Calculated properties

When triclinic HgZn$_4$Si$_5$As$_{10}$ [P1, No. 1] is calculated with r2SCANh, of the electrons alone, at long wavelengths, the double refraction is 0.018 and the refraction index is 3.289. When Li2In3Si2As [Imm2] is calculated with r2SCAN with the gap of HSE06, with independent particles, the k$_{film}$(365 nm) is 2.57 and the thin-film refractive index (n) at λ = 365 nm is 4.01.